Calculated properties

| crystal | symmetry | case | theory | heat of solution of bromine on the carbon sublattice [eV] | heat of solution of bromine on the carbon sublattice at the solubility limit [eV] | change in supercell volume on replacing one carbon atom with bromine [Å³] |
|---|---|---|---|---|---|---|
| HfNb3C4 | Pm-3m, No. 221 | Br in dilute solid solution | r²SCAN | 2.79 | 4.23 | 17.9 |